Simulation summary

Formula	Symmetry	System	Functional	Remark	Calculated smallest valence-to-conduction band gap at the same k-point [eV]
(100)-oriented Cs2CdGeTe4 surface	I-42m	9.0 Å thick film	HISS+SOC	-	2.132
Sc2In3GaN6	C2/m	(100) surface, 14.4 Å film	HISS+SOC	-	0.687
(100)-oriented CsAgCdTe2 surface	I-4m2	9.1 Å thick film	HSE06	-	1.921
Ag2GeSSe2	Cmc21	-	vdW-DF3-opt2	doubtful: the gap is so narrow that the bands may be crossed or inverted	0.267